rVV10 gives a neutral S vacancy (next to 3 Ta) in HfTaS2Te2 (space group P3m1) (24-atom cell) a DOS within ~0.4 eV of E_F of 0.430 states/eV per atom. DFT-LDA predicts that the (101) surface of La2Sb (space group P4/nmm) (4.1 Å film) has a workfunction of 2.92 eV. r2SCAN meta-GGA gives BaSr₂CrF₈ (space group #2) an enthalpy of formation of -3.80 eV atom⁻¹. r²SCAN+D3(BJ)-ATM+SOC predicts that the (110) surface of WPt4 (space group I4/m) (13.2 Å film) has a DOS within ~0.2 eV of E_F of 0.783 states/eV per atom. rVV10 gives As substituting for S (site 1 of 8) in Hf2ZrNbS8 (space group P3m1) (1 in 24) an energy of substitution of 2.80 eV. MS-B86bl gives ordered Zr₂Ta₀.₅Nb₀.₅Si₂ (space group #83) a DOS within ~0.4 eV of E_F of 0.465 states/eV per atom. SCAN+rVV10 predicts that Ta₄CoP (space group #97) has a DOS within ~0.4 eV of E_F of 0.594 states/eV per atom. HSE06 hybrid DFT gives Sb substituting for S (site 1 of 4) in Hg3Zn3S4Se2 (space group Pmm2) (1 in 8) (remark: doubtful) a net spin magnetisation per cell of 1 μ_B. DFT (PBEsol) gives the point defect Se(In) in pyrochlore-type In₂Si₂O₇ (site fraction 1/8) (remark: doubtful: the cell isn't fully relaxed) a net spin magnetisation per cell of 1 μ_B and a largest single-site spin moment (m_max) of 0.293 μ_B. DFT (PBEsol) predicts that Cd substituting for Zn in CeZn2Al2 (space group I4/mmm) (1 in 10) has a lattice parameter a of 4.174 Å, a c of 10.80 Å, a doped-site bond distance d_avg, averaged over the 5 nearest neighbours of 2.628 Å and a ΔV/V (per-atom volumes) of 1.853 %. DFT (PBEsol) gives Co₆Pd₃PtNi₆ (space group #42) a DOS within ~0.4 eV of E_F of 1.262 states/eV per atom, a spin polarisation near the Fermi level of -68.35 %, a largest single-site spin moment (m_max) of 1.814 μ_B and a mixing energy relative to Co₃Pt₂Ni₃ and Co₃Pd₂Ni₃ in the Pmmm structure of -1.911 meV atom⁻¹. DFT (PBEsol) predicts that Zr substituting for Ta in Ti3TaC2N2 (space group R-3m) (1 in 4) has a DOS within ~0.4 eV of E_F of 0.353 states/eV per atom. SevenNet-0+D3(BJ) (machine-learned potential) predicts that the neutral point defect In(Ir) in Mg₂IrInO₆ (space group #146) (40-atom cell, chemical potentials of the pure elements) (remark: not the ground state) has an E_f of -1.61 eV. TASK predicts that the point defect Br(O) (site 1 of 2) in NiB₂O₄ (space group #15) (Br doping level: 12.5%) (remark: not the ground state) has a net spin magnetisation per cell of 3.002 μ_B and a largest single-site spin moment (m_max) of 1.417 μ_B. PET-MAD-S 1.6 (machine-learned potential) gives the point defect In(Mg) (site 2 of 3) in Mg₇Sb (space group #187) (site fraction 1/42) an energy of substitution of -0.26 eV. HSEsol predicts that a (110) slab of HfZr₄C₄N (space group #139) (film thickness 4.6 Å) has a workfunction of 2.73 eV. r2SCAN meta-GGA predicts that ordered Sr₀.₃₇₅Ca₀.₆₂₅ (space group #166) has an enthalpy of formation of 0.02 eV atom⁻¹. PET-OMat-S (machine-learned potential) predicts that the point defect Ga(In) in Zr₄InN₂ (space group #63) (site fraction 1/4) has an energy of substitution of -0.94 eV. HSE06 hybrid DFT gives the (110) surface of Cs2AgFeCl6 (space group Fm-3m) (14.3 Å film) (remark: not the ground state) a γ_surf of 0.17 J m-2. sX-LDA gives ordered In₀.₂Al₀.₈P₀.₆Sb₀.₄ (space group #160) a calculated E_gap of 0.79 eV. r²SCAN+D3(BJ) gives Zr₃S₂Se₄ (space group #146) a directionally averaged hole effective mass (harmonic mean) of 0.641 m_0. mBEEF predicts that I substituting for Se in a sheet of PtSSe (1 in 12) (remark: doubtful) has a workfunction of 5.32 eV. HSE06 hybrid DFT gives a (010) slab of cobaltite (CoAsS) (film thickness 16.5 Å) a γ_surf of 1.45 J m-2. r²SCAN+rVV10 predicts that CoRu3Ni3 (space group Imm2) has a DOS within ~0.4 eV of E_F of 1.145 states/eV per atom, a spin polarisation near the Fermi level of -20.75 % and a largest single-site spin moment (m_max) of 2.063 μ_B. DFT (PBEsol) predicts that a (110) slab of Ir₂Sn₃ (space group #15) (film thickness 10.3 Å) has a workfunction of 4.49 eV. HSE06 hybrid DFT gives the point defect S(Cl) in a sheet of ordered In₀.₅Al₀.₅Cl₃ (site fraction 1/24) (remark: doubtful) an ionization potential of 8.33 eV. BEEF-vdW predicts that the (110) surface of Sc5IrZn4 (space group P4/mmm) (9.3 Å film) has a calculated E_gap of 0.00 eV. HSE06 hybrid DFT predicts that a (101̄0) slab of Au₃CuIn₂Sn₆ (space group #164) (film thickness 7.6 Å) has a workfunction of 4.19 eV. r2SCAN meta-GGA predicts that Ga substituting for Co in Sr2CoGe2O7 (space group P-421m) (1 in 4) has an energy of substitution of -0.38 eV. HSE06 hybrid DFT predicts that a neutral N interstitial in Hf3Rh2NiGa2Al (space group Cm) (27-atom cell, from the pure elements) (remark: doubtful: it includes the strain energy of another functional's geometry) has an E_f of -0.56 eV. optPBE-vdW predicts that a (100) thin film of HfZrCoAs (about 10 Å thick, orientation given in the ordered crystal's axes, with bismuth in place of the outermost arsenic) has a calculated E_gap of 0.00 eV. LDA+SOC predicts that a sheet of SbTeCl (space group P3m1) (2 layers) has an electron band mass of 0.18 m_0.